At the rev-vdW-DF2 level, the reaction Ru(C2H5)Cp(CO)2* → RuCp(CO)2* + C2H5* on Ru(10-15) precovered with 8.9 O per nm² (periodic surface cell of 1.69 square nanometres) (remark: this method missed its lab check on clean surfaces' barriers; the layer rearranges into a higher form than its reference, and a lower one may exist; the layer has a lower arrangement that the search missed; the program warned about an electronic state; the search may have missed a lower arrangement of the layer) shows an activation barrier from the adsorbed reactant of 1.15 eV.
At the rev-vdW-DF2 level, loss of one Cl atom from adsorbed Al(CH3)Cl2 to the surface, forming Al(CH3)Cl* and Cl*, on Al-terminated NiAl(100) (remark: this method missed its lab check) shows an activation barrier from the adsorbed reactant of 0.24 eV and an energy of the transition state relative to the gas-phase reactant of -2.33 eV.
According to rev-vdW-DF2, the reaction RhO(EtCp)* → Rh(EtCp)* + O* on Rh(100) (remark: this method missed its lab check; a bond is so stretched that an adsorbate may be little more than its pieces) has an activation barrier from the adsorbed reactant of 0.37 eV.
At the optB88-vdW//rev-vdW-DF2 level, the Cl-loss step SiClN(CH3)2* → SiN(CH3)2* + Cl* on the ScSi(010) slab (Sc/Si-terminated, bulk cell edges c < a < b) (remark: the same calculation in rev-vdW-DF2 missed its lab check; the saddle is mainly another motion than the bond's breaking) shows an activation barrier from the adsorbed reactant of 0.02 eV.